Calculated properties

Compound; Symmetry; System; Method; Remark; Result
rutile TiO2 supercell (8 formula units) with 1 Gd and 1 Ta substituting for Ti atoms; -; lowest arrangement found, stress-free, space group P1, the ideal rutile cell's axes a ≤ b; LDA; "not checked against measurements; the cell is polar, so this may be a frozen ferroelectric's response; undoped rutile TiO2 comes out much too soft; includes local shifts around the defects"; ionic polarization from formal charges 5.0 μC/cm²
alpha-quartz SiO2; P3221; Hf on Si's site next to a vacancy of O, charge +1, spin 1/2, about C1 symmetry, nucleus: O with 2 Si at 1.59 to 1.64 Å, 1.59 Å from the atom with the most spin; r²SCAN on HSE06 geometries; this charge is never the stable one; "quadrupole coupling eQVzz/h of ¹⁷O -4.85 MHz; net spin on the atom (in its Voronoi cell) 0.067 electrons"
rutile O2Sn; No. 136; ruthenium substitutional on tin; HSE06; -; "distance from the Ru atom to its nearest neighbour, O (charge +1) 1.95 Å; displacement of the Ru atom from the lattice site (charge +1) 0.00 Å; distance from the Ru atom to its nearest neighbour, O (charge 0) 1.98 Å; displacement of the Ru atom from the lattice site (charge 0) 0.00 Å"
non-crystalline In2O3; -; hydroxyl's O at interstitial H (charge +1); r²SCAN ΔSCF; "a learned potential made the glass; some sites aren't minima in HSE06; some sites include a lasting rearrangement of the glass"; scatter (1σ) of the core-level O 1s binding-energy shift (over 16 sites) 0.40 eV